{"formula": "rhombohedral NpI2F", "sg": "R3m, rhombohedral", "xc": "r²SCAN+rVV10", "distance to the next valence band of its spin [eV]": 0.00}